Computed values

crystal; symmetry; method; result
SrLa2Mg9; R-3m; r²SCAN; "ε_2^inter(0.5 eV) 114; ε_2^inter(0.75 eV) 58; ε_2^inter(1 eV) 33; ε_2^inter(1.25 eV) 23; ε_2^inter(1.5 eV) 23; ε_2^inter(2 eV) 14"
HfMn2Si2; I4/mmm; r²SCAN; "ε_2^inter(0.5 eV) 47; ε_2^inter(0.75 eV) 34; ε_2^inter(1 eV) 26; ε_2^inter(1.25 eV) 22; ε_2^inter(1.5 eV) 20; ε_2^inter(2 eV) 20"
La2NSe; R3m; r²SCAN; "ε_2^inter(3 eV) 3.3; ε_2^inter(5 eV) 8.7"
KCu4Se3; P4/mmm; r²SCAN; "ε_2^inter(3 eV) 3.5; ε_2^inter(5 eV) 8.2"
MgPt4; Imma; r²SCAN; "ε_2^inter(0.5 eV) 86; ε_2^inter(0.75 eV) 69; ε_2^inter(1 eV) 61; ε_2^inter(1.25 eV) 48; ε_2^inter(1.5 eV) 39; ε_2^inter(2 eV) 25"
Y2Ni3Si2; C2/m; r²SCAN; "ε_2^inter(0.5 eV) 58; ε_2^inter(0.75 eV) 37; ε_2^inter(1 eV) 21; ε_2^inter(1.25 eV) 19; ε_2^inter(1.5 eV) 22; ε_2^inter(2 eV) 16"
Hf4MoGe3; I4/mcm; r²SCAN; "ε_2^inter(3 eV) 16; ε_2^inter(5 eV) 10"
VRu2Zn; Fm-3m; r²SCAN; "ε_2^inter(3 eV) 29; ε_2^inter(5 eV) 8.5"
Pd5Au5Al2; C2/m; r²SCAN; "ε_2^inter(0.5 eV) 85; ε_2^inter(0.75 eV) 36; ε_2^inter(1 eV) 28; ε_2^inter(1.25 eV) 21; ε_2^inter(1.5 eV) 17; ε_2^inter(2 eV) 13"
CaLaPdZn; Amm2; r²SCAN; "ε_2^inter(0.5 eV) 95; ε_2^inter(0.75 eV) 71; ε_2^inter(1 eV) 40; ε_2^inter(1.25 eV) 26; ε_2^inter(1.5 eV) 18; ε_2^inter(2 eV) 12"
Mg4TaNb3N8; R-3m; r²SCAN; "ε_2^inter(3 eV) 7.6; ε_2^inter(5 eV) 3.5"
CaAgIn; Pnma; r²SCAN; "ε_2^inter(0.5 eV) 46; ε_2^inter(0.75 eV) 41; ε_2^inter(1 eV) 37; ε_2^inter(1.25 eV) 33; ε_2^inter(1.5 eV) 27; ε_2^inter(2 eV) 22"
LaBiSb2; P4/mmm; r²SCAN+rVV10; "ε_2^inter(3 eV) 14; ε_2^inter(5 eV) 6.3"
La2Ir2In; C2/c; r²SCAN; "ε_2^inter(3 eV) 16; ε_2^inter(5 eV) 7.8"
MgHfPt2; P4/mmm; r²SCAN; "ε_2^inter(0.5 eV) 63; ε_2^inter(0.75 eV) 27; ε_2^inter(1 eV) 15; ε_2^inter(1.25 eV) 12; ε_2^inter(1.5 eV) 11; ε_2^inter(2 eV) 9.4"
Zr5SnGe2; I4/mcm; r²SCAN; "ε_2^inter(0.5 eV) 77; ε_2^inter(0.75 eV) 37; ε_2^inter(1 eV) 24; ε_2^inter(1.25 eV) 18; ε_2^inter(1.5 eV) 16; ε_2^inter(2 eV) 16"
Cu3Zn2Si; P63/mmc; r²SCAN; "ε_2^inter(3 eV) 14; ε_2^inter(5 eV) 6.2"
Ag6CuSe4; I-42m; r²SCAN; "ε_2^inter(0.5 eV) 11; ε_2^inter(0.75 eV) 8.1; ε_2^inter(1 eV) 4.5; ε_2^inter(1.25 eV) 3.9; ε_2^inter(1.5 eV) 3.9; ε_2^inter(2 eV) 4.6"
Ca2Pd3AuSn4; P-4m2; r²SCAN; "ε_2^inter(0.5 eV) 75; ε_2^inter(0.75 eV) 39; ε_2^inter(1 eV) 26; ε_2^inter(1.25 eV) 22; ε_2^inter(1.5 eV) 20; ε_2^inter(2 eV) 8.9"
TbCu4In; F-43m; r²SCAN; "ε_2^inter(0.5 eV) 0.05; ε_2^inter(0.75 eV) 5.7; ε_2^inter(1 eV) 37; ε_2^inter(1.25 eV) 58; ε_2^inter(1.5 eV) 86; ε_2^inter(2 eV) 35"
Pt3Ga2As; Cmcm; r²SCAN; "ε_2^inter(0.5 eV) 103; ε_2^inter(0.75 eV) 55; ε_2^inter(1 eV) 37; ε_2^inter(1.25 eV) 28; ε_2^inter(1.5 eV) 19; ε_2^inter(2 eV) 12"
ordered ZnIn0.5Ga4.5; P6/mmm; r²SCAN; "ε_2^inter(0.5 eV) 225; ε_2^inter(0.75 eV) 131; ε_2^inter(1 eV) 98; ε_2^inter(1.25 eV) 63; ε_2^inter(1.5 eV) 40; ε_2^inter(2 eV) 26"
Y3Pt5; Cmcm; r²SCAN; "ε_2^inter(0.5 eV) 55; ε_2^inter(0.75 eV) 37; ε_2^inter(1 eV) 32; ε_2^inter(1.25 eV) 30; ε_2^inter(1.5 eV) 28; ε_2^inter(2 eV) 24"
CaCu3Sn2; C2/m; r²SCAN; "ε_2^inter(0.5 eV) 65; ε_2^inter(0.75 eV) 32; ε_2^inter(1 eV) 23; ε_2^inter(1.25 eV) 18; ε_2^inter(1.5 eV) 17; ε_2^inter(2 eV) 12"